YTi2Co2 (space group Fmmm) by MACE-MPA-0 (machine-learned potential) → volume 17 Å^3/atom